First-principles data

tetragonal Cu2TlBSe4 in I-4, No. 82
functional: MS0
remark: doubtful: it includes the strain energy of another functional's geometry
energy of mixing ΔE_mix (reference states: CuBSe2 and CuTlSe2, both in space group I-42d): 40.71 meV per atom